When Si₂H₆* → SiH₃SiH₂* + H* over Si-terminated CoSi₂(111) in the presence of 1.8 PF₃ per nm² (lateral cell area: 1.12 nm²) is calculated with optB88-vdW//rev-vdW-DF2 (remark: the same calculation in rev-vdW-DF2 missed its lab check on clean surfaces' barriers; an adsorbed state may be short-lived; the barrier may be far too high, as the top wasn't joined to the reactant; no saddle, as the path falls straight to the products), the proposed-path peak energy vs. separately adsorbed products is 1.06 eV.
We ran optB88-vdW//rev-vdW-DF2 on the reaction O2* → 2 O* on Ru(0001) precovered with 1.3 hfac per nm² (1.59 nm² cell, hfac: hexafluoroacetylacetonate) (remark: the same calculation in rev-vdW-DF2 missed its lab check on clean surfaces' barriers; no saddle was found on the path) and found that its proposed-path peak energy vs. separately adsorbed products is 4.02 eV.